First-principles data

Calculations on ScGaZnO4 (R3m, no. 160) ((0001) biaxial strain, ε_∥ = +1.5%, ε_⊥ = 0) with PBEsol (remark: without LO-TO splitting) yield a highest zone-center phonon frequency of 627 cm⁻¹.